Relaxed structures from a DFT study of N on O's site next to Zn on Ga's site in Ga2O3 (C2/m); on the Ga site with 4 O at a mean 1.84 Å and the O site with 3 Ga at a mean 1.91 Å

They can include metastable forms, forms that only their symmetry keeps from distorting, and reference structures, such as a clean host or a free molecule. Many lattices were held, and may come from another functional. Learned potentials proposed many of the starting structures, and made any amorphous part.

A supercell with the defect (67 Ga, 1 N, 101 O and 1 Zn atoms, charge +3, net moment 1 μB), relaxed in HSE06:
170
Lattice="-3.3507 -4.5598 -11.2842 -1.3888 -12.1593 5.641 -10.8679 6.0797 -5.6454" pbc="T T T"
Ga -13.548 1.523 -15.491
Ga -13.482 -1.523 -15.236
O -12.678 1.948 -13.771
O -13.062 -4.558 -13.524
O -13.055 -1.515 -13.448
Ga -10.207 0.017 -12.988
Ga -10.2 -3.027 -12.945
O -9.188 -4.534 -12.673
O -9.22 -1.507 -12.683
Ga -13.409 -6.068 -12.419
Ga -13.404 -3.089 -12.335
Ga -13.453 -0.182 -12.12
O -11.506 -6.032 -11.745
O -11.576 0.046 -11.685
O -5.393 -4.569 -11.636
O -11.533 -3.034 -11.634
O -13.502 -7.633 -10.981
O -7.464 -6.078 -10.905
O -13.568 -4.585 -10.923
O -7.463 -3.039 -10.914
O -13.58 -1.577 -10.84
Ga -11.596 -7.425 -10.467
Ga -5.57 -6.078 -10.221
Ga -11.697 -4.519 -10.228
Ga -5.599 -3.034 -10.242
Ga -11.67 -1.537 -10.187
Ga -11.678 1.532 -10.166
O -9.817 -10.62 -9.877
O -9.817 -7.612 -9.877
O -9.796 -4.568 -9.922
O -9.782 -1.52 -9.926
O -9.773 1.527 -9.941
O -3.617 -6.074 -9.841
Ga -8.786 -9.115 -9.599
Ga -8.797 -6.076 -9.607
Ga -8.807 -3.048 -9.623
Ga -8.79 -0.001 -9.64
O -12.054 -12.134 -9.144
O -5.876 -7.583 -9.062
O -12.042 -6.111 -9.139
O -5.877 -4.552 -9.077
O -12.046 -3.043 -9.05
O -5.883 -1.524 -9.075
O -12.031 0.004 -9.074
O -12.082 3.053 -9.01
N -13.306 -9.122 -8.424
O -14.067 -8.032 -8.129
O -8.291 -9.122 -7.851
O -8.282 -6.064 -7.861
O -8.331 -3.049 -7.861
O -8.331 -0.009 -7.869
O -8.284 -12.171 -7.849
Ga -5.462 -13.674 -7.297
Ga -5.429 -10.635 -7.283
Ga -5.415 -7.591 -7.298
Ga -11.585 -6.093 -7.343
Ga -5.433 -4.559 -7.311
Ga -11.567 -3.045 -7.278
Ga -5.428 -1.522 -7.315
Ga -11.572 -0.001 -7.288
Ga -11.57 3.043 -7.255
O -10.539 -10.702 -7.075
O -10.532 -7.534 -7.057
O -4.378 -3.041 -7.088
O -4.449 -12.171 -6.969
O -4.435 -9.114 -6.991
O -4.379 -6.053 -7.048
O -10.597 -4.573 -7.029
O -10.584 -1.521 -7.018
O -10.581 1.52 -7.017
O -10.583 4.58 -6.987
Zn -11.483 -9.118 -6.934
Ga -8.695 -13.659 -6.678
Ga -8.669 -10.648 -6.708
Ga -8.654 -7.591 -6.719
Ga -8.675 -4.565 -6.707
Ga -8.665 -1.527 -6.718
Ga -8.671 1.495 -6.708
Ga -2.662 -3.037 -6.357
O -6.775 -13.676 -5.984
O -6.767 -10.654 -5.99
O -6.755 -7.594 -6.016
O -12.956 -6.119 -6.041
O -6.747 -4.553 -6.011
O -6.755 -1.527 -6.032
O -6.765 1.502 -6.02
O -13.054 -9.115 -5.837
O -8.834 -12.174 -5.28
O -8.825 -9.125 -5.3
O -8.807 -6.065 -5.292
O -2.778 -4.623 -5.283
O -8.819 -3.048 -5.302
O -2.778 -1.444 -5.291
O -8.826 -0.008 -5.304
O -8.828 3.046 -5.292
Ga -6.959 -12.161 -4.592
Ga -6.935 -9.142 -4.618
Ga -6.945 -6.092 -4.611
Ga -6.939 -3.052 -4.625
Ga -6.952 0 -4.622
Ga -6.961 2.991 -4.601
Ga -13.057 -7.6 -4.536
O -5.052 -15.202 -4.331
O -11.15 -7.615 -4.277
O -5.035 -6.108 -4.274
O -11.148 -4.565 -4.278
O -5.004 -3.035 -4.312
O -11.15 -1.521 -4.264
O -5.038 0.039 -4.286
O -11.142 1.542 -4.264
Ga -4.071 -13.688 -4.204
O -5.009 -12.172 -4.188
O -5.026 -9.155 -4.236
Ga -10.142 -9.133 -3.997
Ga -10.156 -6.088 -4.022
Ga -10.157 -3.04 -4.016
Ga -10.171 0.009 -4.019
Ga -4.007 -10.647 -3.939
Ga -4.079 -7.629 -3.92
Ga -4.105 -4.581 -3.919
Ga -4.104 -1.486 -3.929
O -7.275 -7.621 -3.466
O -7.254 -1.527 -3.48
O -7.281 -10.654 -3.433
O -7.249 -4.563 -3.434
O -7.315 1.508 -3.438
O -3.563 -10.642 -2.154
O -9.716 -9.149 -2.226
O -3.586 -7.575 -2.17
O -9.688 -6.089 -2.242
O -3.612 -4.551 -2.172
O -9.68 -3.053 -2.239
O -3.611 -1.506 -2.183
O -3.577 1.536 -2.172
Ga -6.809 -10.657 -1.671
Ga -6.772 -7.633 -1.723
Ga -6.799 -4.563 -1.664
Ga -6.781 -1.496 -1.728
O -5.767 -12.184 -1.409
O -5.81 -9.145 -1.366
O -11.969 -4.558 -1.376
O -5.851 -6.093 -1.342
O -5.852 -3.03 -1.348
Ga -10.06 -7.637 -1.129
Ga -10.051 -4.571 -1.127
Ga -3.911 -9.067 -1.017
Ga -3.928 -6.06 -0.998
Ga -3.93 -3.027 -1.012
Ga -3.942 0.015 -1.022
Ga -3.973 -11.968 -0.829
O -8.151 -7.658 -0.459
O -2.041 -9.116 -0.334
O -2.036 -6.064 -0.34
O -8.126 -4.564 -0.267
O -2.045 -3.023 -0.325
O -10.152 -6.056 0.299
O -4.1 -7.572 0.392
O -4.104 -4.549 0.39
O -4.101 -10.57 0.45
Ga -8.244 -6.263 0.818
Ga -2.171 -10.598 1.088
Ga -2.195 -7.575 1.073
Ga -2.192 -4.547 1.077
O -6.45 -9.089 1.377
Ga -5.476 -10.597 1.726
Ga -5.438 -7.586 1.687
O -2.545 -12.147 2.197
O -2.532 -9.099 2.221
O -2.518 -6.065 2.228
Ga -2.112 -12.151 3.975
